Computed values

[a mean-field microkinetic model on RPBE//rev-vdW-DF2 (worse than guessing on published processes)] thermal atomic layer deposition of Mo on Mo(321) using Mo(C6H6)2, O3 and H2, pulsed in that order, doses: 10 Pa for 2 s then 100 Pa for 10 s then 100 Pa for 10 s, with 5 s purges (remark: this model missed its lab check; every site acts as a step edge in the model; the precursor already loosens a ligand as it lands; the model has no sink for the precursor's carbon, so any that stays limits growth; saturation is unsure, as dense layers rebuild the surface; no growth of Mo, with solid Mo4O11 favoured; that may be false, as this functional puts deposition too far uphill; the lack of growth may be false, as a ligand can't leave in the model; a gap in growth may be false, as a full layer can jam in the model): net Mo growth per cycle (400 °C) = -0.0079 atoms/nm²